{"compound": "TlAgTiTe₃", "space_group": "Cmcm, no. 63", "method": "r2SCAN", "density [g/cm³]": 7.22, "cohesive energy [eV/atom]": 3.21, "states at Fermi level [per eV per atom]": 0.095}
{"compound": "Cu9Sc5Se12", "space_group": "P31m", "method": "r2SCAN+rVV10", "density [g/cm³]": 5.74, "cohesive energy [eV/atom]": 4.48}
{"compound": "GaP", "space_group": "P4₂/mnm, no. 136", "method": "r2SCAN", "density [g/cm³]": 3.91, "energy above competing phases [meV/atom]": 91, "cohesive energy [eV/atom]": 3.55, "measured": "GaP (F-43m): cohesive energy 711 kJ/mol; GaP (zincblende, F-43m): density 4.13 g/cm³ (300 K)"}
{"compound": "Rb₂RuNOF₅", "space_group": "I4mm, no. 107", "method": "optB86b-vdW", "density [g/cm³]": 4.06, "energy above competing phases [meV/atom]": 16}
{"compound": "spinel MgIn₂S₄", "method": "r2SCAN", "density [g/cm³]": 4.03, "energy above competing phases [meV/atom]": -10, "cohesive energy [eV/atom]": 3.66, "measured": "density 4.132 g/cm³ (spinel, X-ray density)"}
{"compound": "TiNiZn₂", "space_group": "Fm3̄m, no. 225", "method": "r2SCAN", "density [g/cm³]": 7.51, "energy above competing phases [meV/atom]": 95, "cohesive energy [eV/atom]": 3.31, "states at Fermi level [per eV per atom]": 0.49}
{"compound": "B₅CN₄", "space_group": "I4̄, no. 82", "method": "PBEsol", "density [g/cm³]": 3.36, "states at Fermi level [per eV per atom]": 0.21}
{"compound": "NaNbTe₂", "space_group": "P6₃/mmc, no. 194", "method": "r2SCAN+rVV10", "density [g/cm³]": 6.15, "cohesive energy [eV/atom]": 3.99}
{"compound": "ScSb₃O₆", "space_group": "P2₁, no. 4", "method": "r2SCAN+rVV10", "density [g/cm³]": 5.08, "energy above competing phases [meV/atom]": 67, "cohesive energy [eV/atom]": 4.97}
{"compound": "Ru2GaAl", "space_group": "Fm-3m", "method": "r2SCAN+rVV10", "density [g/cm³]": 9.35, "energy above competing phases [meV/atom]": 7, "cohesive energy [eV/atom]": 5.56, "states at Fermi level [per eV per atom]": 0.81}
{"compound": "Sc₃ZnB₄", "space_group": "P6̄m2, no. 187", "method": "r2SCAN", "density [g/cm³]": 4.04, "energy above competing phases [meV/atom]": 89, "cohesive energy [eV/atom]": 5.48, "states at Fermi level [per eV per atom]": 0.53}
{"compound": "YTaRu3OsSn2", "space_group": "Pmm2", "method": "r2SCAN", "density [g/cm³]": 12.33, "energy above competing phases [meV/atom]": 62, "cohesive energy [eV/atom]": 6.09}
{"compound": "TlGa₈Al₃O₁₇", "space_group": "R3m, no. 160", "system": "NSP calculation", "method": "r2SCAN", "density [g/cm³]": 5.49, "cohesive energy [eV/atom]": 5.22}
{"compound": "VSi₂", "space_group": "Fddd, no. 70", "method": "r2SCAN", "density [g/cm³]": 4.75, "cohesive energy [eV/atom]": 5.12, "states at Fermi level [per eV per atom]": 0.475, "measured": "VSi2 (hexagonal, P6222): density 4.5 g/cm³"}
{"compound": "Ca₂MgZn₄ON₄", "space_group": "P2₁/m, no. 11", "method": "r2SCAN", "density [g/cm³]": 5.09, "energy above competing phases [meV/atom]": 60, "cohesive energy [eV/atom]": 3.70}
{"compound": "SnSe", "space_group": "P2₁/m, no. 11", "method": "r2SCAN", "density [g/cm³]": 5.88, "energy above competing phases [meV/atom]": 18, "cohesive energy [eV/atom]": 3.33, "measured": "SnSe (Pnma): density 6.179 g/cm³ (273 K), cohesive energy 619 kJ/mol, or 3.21 eV per atom (heats of formation)"}
{"compound": "LuAu3Ga2O6", "space_group": "P63/mcm", "method": "r2SCAN", "density [g/cm³]": 10.57, "energy above competing phases [meV/atom]": 72, "cohesive energy [eV/atom]": 4.76}
{"compound": "La₂Rh₃PdGe₄", "space_group": "P4̄m2, no. 115", "method": "r2SCAN", "density [g/cm³]": 8.66, "energy above competing phases [meV/atom]": 30, "cohesive energy [eV/atom]": 5.29, "states at Fermi level [per eV per atom]": 0.80}
{"compound": "Pt2AuIn3Sn3", "space_group": "P3m1", "method": "r2SCAN+rVV10", "density [g/cm³]": 10.60, "energy above competing phases [meV/atom]": 7, "cohesive energy [eV/atom]": 4.26, "states at Fermi level [per eV per atom]": 0.30}
{"compound": "LiCoAs", "space_group": "P4/nmm", "method": "r2SCAN", "density [g/cm³]": 5.44, "energy above competing phases [meV/atom]": -9, "states at Fermi level [per eV per atom]": 0.54}
{"compound": "MgNi₃O₇", "space_group": "P1̄, no. 2", "method": "r2SCAN", "density [g/cm³]": 4.54, "energy above competing phases [meV/atom]": 74, "cohesive energy [eV/atom]": 4.46}
{"compound": "Ta₄GeC₃", "space_group": "P6₃/mmc, no. 194", "method": "r2SCAN+rVV10", "density [g/cm³]": 13.79, "energy above competing phases [meV/atom]": 22, "cohesive energy [eV/atom]": 8.20, "states at Fermi level [per eV per atom]": 0.41}
{"compound": "FeNbO₄", "space_group": "C2/m, no. 12", "method": "r2SCAN+U", "density [g/cm³]": 4.60}
{"compound": "C2/c clinoferrosilite (FeSiO₃)", "method": "r2SCAN+U", "density [g/cm³]": 3.93, "energy above competing phases [meV/atom]": 3, "measured": "FeSiO3 (orthoferrosilite, Pbca): density 3.9 g/cm³ (specific gravity of mineral)"}